ordered MgSi0.5Ge0.5O3 [R3] by r²SCAN+rVV10 => electron effective mass 0.41 m0
Hf3Se5S [P31m] by PBE+D3(BJ) => electron effective mass 0.43 m0
SnGeSe2 [Pmc21], sheet, 2 layers by LDA => electron effective mass 0.42 m0
SnO [Pmn21] by rev-vdW-DF2 => electron effective mass 0.34 m0
CrSiTe3 [R-3] by rev-vdW-DF2 (remark: doubtful: the result may have an error that comes from the set-up or the analysis) => electron effective mass 1.02 m0
MnSb2F12 [P-1], isolated sheet, 1L by LDA => electron effective mass 0.81 m0
TeSe3O12 [P-1] by PBE+D3(BJ) => electron effective mass 0.68 m0
ordered Mg0.5Cd0.5O [P3m1] by PBEsol => electron effective mass 0.19 m0
Bi2Te3 [R-3m] by LDA (remark: doubtful: the gap is so narrow that the bands may be inverted) => electron effective mass 0.08 m0; vs experiment: electron mass = 0.58 m_e (tetradymite, density-of-states)
Cs2MnH6 [Fm-3m] by PBE => electron effective mass 3.54 m0
ordered In0.5Ga0.5Se [P-3m1], isolated sheet, 4-layer slab by PBEsol+D3(BJ) => electron effective mass 0.13 m0
ordered Cs0.5K1.5AgBi [Pm] by PBEsol => electron effective mass 0.17 m0